formula  space group  case  experiment  theory  remark  result
Ti2Pt2SnSi  P-4m2  -  -  HSE06  -  calculated band gap 1.44 eV
MnRb₂I₄  #139  under biaxial strain of -1.5% in the (001) plane  -  r²SCAN  -  magnetic moment 0.00 μB/atom
CaBaS₂  #166  under biaxial strain of -0.8% in the (0001) plane  -  LAK  -  energy relative to the unstrained cell 1.074 meV/atom; mean in-plane stress, positive in tension -0.760 GPa
Li2AlIrO4  P2/m  +2% biaxial strain in the (100) plane  -  GGA-PBEsol  -  energy relative to the unstrained cell 8.509 meV/atom; mean in-plane stress, positive in tension 7.492 GPa
Pb4SSe2Te  R3m  -  -  r2SCAN+SOC  doubtful: it includes the strain energy of another functional's geometry  formation energy -0.52 eV/atom
AlGaIn₃As₅  #44  keeping the In₃GaAlP₅ lattice  -  HSE06  -  calculated band gap 1.55 eV
CaBa₂Te₃  #164  -  -  GGA-PBEsol  -  static dielectric constant 13.0
half-Heusler TiPtGe  F-43m  -1% uniaxial strain along [111]  -  r²SCAN  -  calculated smallest direct gap 1.966 eV
RuGaGe  F-43m  -  -  HSE06  -  lowest optical phonon at the zone centre (negative if imaginary) 175.3 cm⁻¹
In3GaSe4  R3m  -  -  MS-B86bl  -  hole mass (harmonic mean over directions) 0.225 m_e
AuAgBaSiSe₄  #5  -  -  GGA-PBEsol  -  electron effective mass 0.23 m_e
Sc₃YC₂Se₂  #156  -  -  GGA-PBEsol  -  bulk modulus 118 GPa
W₂Nb₃  #166  -  -  PET-OMAD-S (machine-learned potential)  -  elastic constant C44 63.31 GPa; Poisson's ratio (Hill average) 0.366; longitudinal speed of sound in a polycrystal 4.631 km/s; transverse speed of sound in a polycrystal 2.131 km/s; elastic Debye temperature 279.3 K
Sc3GaN4  Cmmm  -0.5% biaxial strain in the (010) plane  -  r²SCAN  -  calculated smallest direct gap 0.899 eV
Hg₅MgS₅Se  #8  -  -  LDA  doubtful: it includes the strain energy of another functional's geometry  formation energy -0.42 eV/atom
InRh₃Mg₂  #65  -  -  GGA-PBEsol  -  density of states within about 0.2 eV of the Fermi level 0.405 states/eV per atom; shear modulus (Hill average) 74.73 GPa; Young's modulus (Hill average) 191.2 GPa; Poisson's ratio (Hill average) 0.279; longitudinal speed of sound in a polycrystal 5.325 km/s; transverse speed of sound in a polycrystal 2.946 km/s
Sr2TaNbF14  Pm  +1.5% biaxial strain in the (001) plane, other dimensions held  -  GLLB-SC  -  calculated smallest direct gap 8.372 eV
Zr2Zn2Sn  Cmmm  -  -  GGA-PBEsol  -  volume 18.3 Å³/atom
NaCl-type CdSe  -  under biaxial strain of -1.2% in the (110) plane  unstrained CdSe (phase not stated): zone-centre TO phonon 20.9 meV (mode labelled Gamma15)  PET-MAD-S 1.6 (machine-learned potential)  without LO-TO splitting  highest zone-center phonon 116 cm-1
NiCdC₂O₆  #148  -  -  PBEsol+SOC  -  largest spin moment on one atom 1.581 μB; largest orbital moment on one atom, in size 0.143 μB
TiIrCu  Cmcm  at 5 GPa  -  LDA (VWN)  -  density of states within about 0.2 eV of the Fermi level 0.436 states/eV per atom
ZrGeO₄  #31  -  -  GGA-PBEsol  -  static dielectric constant 22.6
Au2Cu2TiS4  I-42m  -  -  r²SCAN  -  formation energy -0.54 eV/atom
InY₃O  #221  -  -  MS2  -  density of states within about 0.2 eV of the Fermi level 0.604 states/eV per atom